triclinic HfSnPtSeS5 in P1; r2SCAN+rVV10 (remark: doubtful); electron effective mass: 0.85 electron masses
hexagonal YInCO in P6_3mc; HSE; electron effective mass: 0.30 electron masses
rhombohedral In2Ga2AlAs5 in R3m; r2SCAN+SOC (remark: doubtful: the gap is so narrow that the bands may be inverted); electron effective mass: 0.04 electron masses
orthorhombic GaAl2P2N in Imm2; r²SCAN; electron effective mass: 0.26 electron masses
tetragonal SnBiO2I in I4mm; TM; electron effective mass: 0.26 electron masses
triclinic MgIn2SeS2Te in P1; mBJ; electron effective mass: 0.30 electron masses
Li2CuVS3Se in Cm; GGA-PBEsol; electron effective mass: 1.93 electron masses
monoclinic Mg2Zn2STe2Se in Pm; GGA-PBEsol; electron effective mass: 0.14 electron masses
orthorhombic HgZnSTe in I2_12_12_1; r²SCAN; electron effective mass: 0.07 electron masses
monoclinic aluminum vanadate (AlVO4) in P2/c; r²SCAN; electron effective mass: 2.01 electron masses
tetragonal Pb5SSe2Te2 in I4mm; rev-vdW-DF2; electron effective mass: 0.30 electron masses
orthorhombic ZnCd3S2Te2 in Fmm2; GGA-PBEsol; electron effective mass: 0.07 electron masses
orthorhombic KNaAu2Te2 in Amm2; GGA-PBEsol (remark: doubtful: it relaxed to a cell whose proportions differ from the given one's by over 8%); electron effective mass: 0.38 electron masses
tetragonal Mg2SiTe4 in I-42m; GLLB-SC; electron effective mass: 0.67 electron masses
trigonal Ga5Al3Sb8 in P3m1; r²SCAN; electron effective mass: 0.08 electron masses
monoclinic Ba2SrGa2AsP3 in Cm; r²SCAN (remark: doubtful: the gap is so narrow that the bands may be inverted); electron effective mass: 0.31 electron masses
rhombohedral Cd2Hg2SeTe3 in R3m; HSE (remark: doubtful: the gap is so narrow that the bands may be inverted); electron effective mass: 0.03 electron masses
Sr2ZnTeO6 in C2/m; SG4; electron effective mass: 0.36 electron masses
rhombohedral Pb5S2Se3 in R3m; TM; electron effective mass: 0.39 electron masses
HgMg3STe3 in P3m1; r2SCAN+rVV10; electron effective mass: 0.14 electron masses
rhombohedral CdGaAsSe in R3m; HSE; electron effective mass: 0.06 electron masses
TiRuAl2 in F-43m; GGA-PBEsol; electron effective mass: 0.42 electron masses
MgZn2Se3 in Cmc21; GGA-PBEsol; electron effective mass: 0.13 electron masses
triclinic Sr2Se3S3 in P1; mTASK; electron effective mass: 0.69 electron masses